{"compound": "an O vacancy with added 2 F near the interface of amorphous Al2O3 on amorphous InGaZn4O7", "system": "0.1 Å into the amorphous Al2O3 from interface 1", "method": "HISS", "remark": "one site in one model; not checked against measurements", "binding energy (positive if bound) relative to 2 free F atoms (charge 0 before and after) [eV]": 11.40, "binding energy (positive if bound) relative to 2 free F atoms (Fermi level at the CBM of amorphous InGaZn4O7) [eV]": 11.40}
{"compound": "O vacancy with 2 added F atoms near the amorphous HfO2/amorphous InGa3Zn2O8 interface", "system": "0.1 Å into the amorphous HfO2 from interface 2", "method": "HSE06", "remark": "one site in one model; the defect moves or rebonds away from this site; a lower structure may be missing; not checked against measurements", "binding energy (positive if bound) relative to 2 free F atoms (Fermi level at mid-gap of amorphous InGa3Zn2O8) [eV]": 5.56, "binding energy (positive if bound) relative to 2 free F atoms (Fermi level at the CBM of amorphous InGa3Zn2O8) [eV]": 8.42}
{"compound": "O vacancy with 2 added F atoms near the amorphous SiO2/amorphous InGaZnO4 interface", "system": "1.3 Å into the amorphous InGaZnO4 from interface 1", "method": "HSE06", "remark": "one site in one model; a lower structure may be missing; not checked against measurements", "binding energy (positive if bound) relative to 2 free F atoms (Fermi level at the VBM of amorphous InGaZnO4) [eV]": 3.59, "binding energy (positive if bound) relative to 2 free F atoms (Fermi level at mid-gap of amorphous InGaZnO4) [eV]": 6.22, "binding energy (positive if bound) relative to 2 free F atoms (Fermi level at the CBM of amorphous InGaZnO4) [eV]": 8.84}
{"compound": "O vacancy with 2 added F atoms near the amorphous HfO2/amorphous InGaZn4O7 interface", "system": "0.2 Å into the amorphous HfO2 from interface 1", "method": "HISS", "remark": "one site in one model; not checked against measurements", "binding energy (positive if bound) relative to 2 free F atoms (charge 0 before and after) [eV]": 11.89}
{"compound": "an O vacancy with added 2 F near the interface of amorphous Al2O3 on amorphous InGaZnO4", "system": "5.1 Å into the amorphous Al2O3 from interface 1", "method": "r2SCAN", "remark": "one site in one model; not checked against measurements", "binding energy (positive if bound) relative to 2 free F atoms (charge 0 before and after) [eV]": 12.50}